Formula  Symmetry  Functional  Remark  Result
tetragonal niobium iron silicide (NbFe4Si2)  P4_2/mnm  r²SCAN  -  real part ε_1 of the complex permittivity for 633 nm light 2.7; Im(ε) at 633 nm 24
monoclinic sodium iron platinum oxide (Na4FePtO6)  C2  r²SCAN+U  -  ρλ figure of merit along the worst transport axis 59.5 ×10⁻¹⁶ Ω m²; spin polarization of the current 100 %
L21 AgAuZn2  -  r²SCAN  -  reflection dip wavelength λ_dip 530 nm; dip reflectance 47 %
monoclinic iron gallium boride (Fe3GaB)  C2/m  HSE06  -  calculated energy band gap 0.00 eV
monoclinic rubidium beryllium titanium selenide (RbBeTiSe3)  P2_1/m  r²SCAN+rVV10  -  volume 24.3 A^3/atom
orthorhombic ordered Hf1.5Ti0.5N  Amm2  r²SCAN  elastically unstable  C11 414 GPa; C12 111 GPa; C13 104 GPa; C22 392 GPa; C23 112 GPa; C33 367 GPa
monoclinic zinc nickel manganese telluride (ZnNiMnTe3)  P2_1/m  r²SCAN+rVV10  -  magnitude of C_Q(Ni) 5.24 MHz; highest-frequency Ni NQR line 2.94 MHz; V_zz at the Mn nucleus 0.75 ×10²¹ V/m²; asymmetry parameter of the electric field gradient at Mn 0.52; magnitude of C_Q(Mn) 6.00 MHz; highest-frequency Mn NQR line 1.72 MHz
tetragonal Ca2MgSn8 intermetallic  P4/mmm  r²SCAN  -  magnitude of C_Q(Mg) 0.866 MHz; highest-frequency Mg NQR line 0.260 MHz
tetragonal lanthanum nickel iridium germanide (LaNiIrGe2)  P4/nmm  HSE06  -  calculated energy band gap 0.00 eV
orthorhombic Sr2Pd4Bi3 intermetallic  Cmce  r²SCAN  -  Pd 4d PDOS per atom integrated over occupied states 9.5; centroid of the occupied Pd 4d PDOS (E_F = 0) -2.90 eV; Bi 6s PDOS per atom integrated over occupied states 1.8; centroid of the occupied Bi 6s PDOS (E_F = 0) -11.24 eV; Bi 6p PDOS per atom integrated over occupied states 3.6; centroid of the occupied Bi 6p PDOS (E_F = 0) -3.16 eV
tetragonal lanthanum rhodium copper phosphide (La2Rh4CuP3)  P-4m2  r²SCAN  -  C11 229 GPa; C12 112 GPa; C13 134 GPa; C33 241 GPa; C44 71.8 GPa; C66 52.3 GPa
monoclinic C6H10Cl2N2  C2/c  r²SCAN+rVV10  -  average Bader charge of C 0.09 e; average Bader charge of H 0.33 e; average Bader charge of N -1.21 e; average Bader charge of Cl -0.74 e
tetragonal SrSc2Pt2 intermetallic  I4/mmm  r²SCAN  -  average Bader volume per Sr atom 19.8 Å3; average Bader volume per Sc atom 12.3 Å3; average Bader volume per Pt atom 36.0 Å3
monoclinic nickel tin fluoride (NiSnF6)  C2/m  r²SCAN+U  -  largest sphere-integrated spin magnetisation 1.76 μ_B
rhombohedral CoGeO3  R-3  r²SCAN+U  -  hole effective mass m_h* in the (001) plane 32 m₀; hole effective mass along the c axis 23 m₀
triclinic C12H24MgO2  P-1  r²SCAN+rVV10  -  C44 6.3 GPa; C55 8.2 GPa; C66 7.6 GPa; C14 0.2 GPa; C15 2.3 GPa; C16 -1.1 GPa
BaAgAsS4  I-4  r²SCAN+rVV10 shifted to the HSE06 gap  -  long-wavelength refractive index 2.26; optical permittivity ε_opt 5.12; refractive index n (λ = 589 nm) 2.45; zero-frequency electronic birefringence Δn(0) 0.237; birefringence at 589 nm 0.265; direct absorption edge (α = 1 μm⁻¹) 2.65 eV
monoclinic cobalt iron oxide (Co3FeO8)  Cc  HSE06  -  magnitude of the largest Fe magnetic moment within atomic spheres 3.58 μ_B; magnitude of the largest Co magnetic moment within atomic spheres 1.01 μ_B; magnitude of the largest O magnetic moment within atomic spheres 0.22 μ_B
Na2TlCeSe4  P2/m  r²SCAN+rVV10  -  Tl 6s PDOS per atom integrated over occupied states 1.3; centroid of the occupied Tl 6s PDOS (E_F = 0) -6.15 eV; Tl 6p PDOS per atom integrated over occupied states 1.4; Ce 5d PDOS per atom integrated over occupied states 1.9; Ce 4f PDOS per atom integrated over occupied states 1.1; centroid of the occupied Ce 4f PDOS (E_F = 0) -0.55 eV
monoclinic Ag3PS3  C2/c  r²SCAN shifted to the HSE06 gap  -  calculated excess of the optical onset over the energy gap 0.37 eV; direct absorption edge (α = 10 μm⁻¹) 3.11 eV; optical absorption coefficient for vertical transitions at a wavelength of 589 nm 0.00 per μm; ideal solar conversion efficiency of a 0.5 micron thick PV cell without phonon-assisted absorption 6.5 %
hexagonal Hf3Ni2Cu4 intermetallic  P-62m  r²SCAN  -  hyperbolic window width 0.00 eV; mean interband ε″ (800–2500 nm) 49
tetragonal Cs4KCuO2S  P4/mmm  r²SCAN+rVV10 shifted to the HSE06 gap  -  ordinary index n_o at 589 nm (E ⊥ c) 1.88; refractive index n in the crystallographic c direction at λ = 589 nm 1.89
Na5YbTaP4  Cc  r²SCAN  -  nearest-neighbour Ta–P distance 2.37 angstrom; nearest-neighbour Na–P distance 2.81 angstrom; nearest-neighbour Yb–P distance 2.84 angstrom
monoclinic manganese telluride (Mn3Te4)  C2/m  r²SCAN  -  DOS(E_F) 0.40 per eV per atom